| Formula | Space group | Method | Result |
|---|---|---|---|
| Ba<sub>2</sub>Bi<sub>2</sub>S<sub>5</sub> | C2/m, monoclinic | r²SCAN+rVV10 | mean Bader basin volume (Ba) 27.9 Å³; mean Bader basin volume (Bi) 22.8 Å³; mean Bader basin volume (S) 33.2 Å³ |
| W<sub>2</sub>CoIr<sub>5</sub> | Amm2, orthorhombic | DFT-r2SCAN | mean Bader basin volume (W) 12.2 Å³; mean Bader basin volume (Co) 10.1 Å³; mean Bader basin volume (Ir) 15.6 Å³ |